HfTa4Si3 (hafnium tantalum silicide) [I4/mcm] by HSE06 (remark: doubtful: it includes the strain energy of another functional's geometry) → E_form -0.61 eV atom⁻¹
intermetallic DyAl3, slab model of the (111) surface, ~7 Å thick, outermost Dy replaced by Sc by PBEsol → average distance from each atom to its closest neighbor 2.852 angstrom, z_max − z_min of the atomic positions 4.897 angstrom, distance from a substituted site to the nearest host atom in the film 2.865 angstrom
TiAl3N4 (titanium aluminum nitride) [I4/mmm] by TM → calculated band gap 0.00 eV
MnMoP2 (manganese molybdenum phosphide) [P6_3/mmc], (11-20)-oriented surface, 8.0 Å thick film by r²SCAN (remark: doubtful: the cell isn't fully relaxed) → net magnetization 0.74 Bohr magnetons per atom
intermetallic ZrHfTa3Co [I4/mmm] by PBEsol → V/N 17.5 Å³/atom
MgFe2O4 (magnesium ferrite) [P2/m] by r²SCAN (remark: doubtful: a label or description may not fit the structure that was computed) → max. atomic spin moment m_s 3.784 μ_B; vs experiment: MgFe2O4 (spinel, Fd-3m): ordered moment = 3.89 μB (for Fe, Fe3+ on tetrahedral A site, 14 mol% Mg on A sites, neutron diffraction)
Ca4PdN2 (calcium palladium nitride) [Cmcm], As replacing N, with 12.5% arsenic by r²SCAN → calculated maximum bandgap in the neighbourhood of the Fermi energy 0.505 eV, calculated highest occupied to lowest unoccupied eigenvalue gap 0.505 eV
BaMgS2 (barium magnesium sulfide), slab model of the (001) surface, thickness: approx. 9 Å, indexing: ordered cell by HSE06 → E_vac − E_VBM 5.00 eV
Pd5CuIn2 [Pbam], neutral N interstitial, 32-atom cell by SG4 → DOS within ~0.4 eV of E_F 0.356 states/eV per atom
body-centered cubic vanadium metal, Lu substitutional, 1/32 substitution by LDA → DOS within ~0.4 eV of E_F 1.599 states/eV per atom
(010) BiSO3F surface [P2_1/m], 14.2 Å thick film by PBEsol → surface energy 0.25 J/m²
Mg8SiGe3 [Pm-3m] by PET-OMat-S (machine-learned potential) → isotropic aggregate V_S 3.799 km/s, Debye temperature from elastic constants 447.3 K
FrCoF3 (francium cobalt fluoride) [P6_3/mmc], neutral Fr-site vacancy, 30-atom cell, μ_i = μ_i(pure element) by r²SCAN (remark: doubtful: the cells may be in different spin or electronic states, so their differences needn't come from the stated change) → energy of formation 2.80 eV
intermetallic FeIr2Pt [I-4m2] by PBEsol → DOS within ~0.2 eV of E_F 1.048 states/eV per atom, ⟨v_F⟩ 3.163 10⁵ m/s, spin polarization ratio near the Fermi energy -13.35 %, arithmetic mean of the Voigt and Reuss shear moduli 151.8 GPa, Young's modulus (Voigt–Reuss–Hill average) 388.3 GPa, stiffness matrix element C11 429.1 GPa
WMoSe2Te2, neutral W-on-Mo antisite in a sheet, 36-atom cell by TM → calculated maximum bandgap in the neighbourhood of the Fermi energy 1.191 eV, calculated highest occupied to lowest unoccupied eigenvalue gap 1.191 eV
(010) intermetallic MnPt5Ni6 surface [Cmmm], 11.2 Å thick film by PBEsol → DOS within ~0.2 eV of E_F 1.550 states/eV per atom, spin polarization ratio near the Fermi energy -28.34 %, max. atomic spin moment m_s 3.255 μ_B